Calculated properties

Formula, Theory, Remark, Result
"a-ZrO₂–crystalline W₃TaN₄ interface, with 4.5 O/nm² at the interface", r²SCAN with HSE06 band edges, a learned potential made the glass; doubtful, hole Schottky barrier 3.361 eV
"a-HfO₂–crystalline Ir₃Ta interface, with 7 O/nm² at the interface", r²SCAN with HSE06 band edges, a learned potential made the glass; doubtful, hole Schottky barrier 2.723 eV
P-6m2 MoC(10-10) on Fm-3m PbS(100), r²SCAN+rVV10 with HSE06 band edges, this method failed a lab check: a barrier's change between two metals on one substrate, hole Schottky barrier 0.17 eV
amorphous Si0.8Ga0.2O1.9 on 4H-SiC, r²SCAN with hybrid band edges, a learned potential made the glass, valence band lineup (4H-SiC measured from Si₀.₈Ga₀.₂O₁.₉) 3.051 eV
a-Al₂O₃–Ta₃Ti interface, r²SCAN with HSE06 band edges, a learned potential made the glass; doubtful, hole Schottky barrier 4.552 eV
crystalline Ta3AlN4 on amorphous HfO2 with 4.5 O/nm² between them, r²SCAN with HSE06 band edges, a learned potential made the glass; doubtful, hole Schottky barrier 3.565 eV
a-Hf₀.₆Ti₀.₄O₂/4H-SiC insulator-semiconductor interface, r²SCAN with hybrid band edges, a learned potential made the glass, valence band lineup (4H-SiC measured from Hf₀.₆Ti₀.₄O₂) 1.967 eV
a-HfO₂–Au₃Fe interface, r²SCAN with HSE06 band edges, a learned potential made the glass; doubtful, hole Schottky barrier 3.164 eV
a-Mg₀.₆Al₀.₄O₀.₇₃N₀.₃₁/GaN insulator-semiconductor interface, r²SCAN with hybrid band edges, a learned potential made the glass, valence band lineup (GaN measured from Mg₀.₆Al₀.₄O₀.₇₃N₀.₃₁) 0.291 eV
a-Ta₀.₅Ti₀.₅O₁.₆₄N₀.₄₁/GaN insulator-semiconductor interface, r²SCAN with hybrid band edges, a learned potential made the glass, valence band lineup (GaN measured from Ta₀.₅Ti₀.₅O₁.₆₄N₀.₄₁) 0.08 eV
a-Sr₀.₇Sc₀.₃O₁.₁₅/GaN insulator-semiconductor interface, r²SCAN with hybrid band edges, a learned potential made the glass, valence band lineup (GaN measured from Sr₀.₇Sc₀.₃O₁.₁₅) 0.034 eV
amorphous Sc2O3 on Si(001), r²SCAN with hybrid band edges, a learned potential made the glass; this method failed its lab check, valence band lineup (Si measured from Sc₂O₃) 3.00 eV; barrier from the valence band of Si to the conduction band of Sc₂O₃ 2.77 eV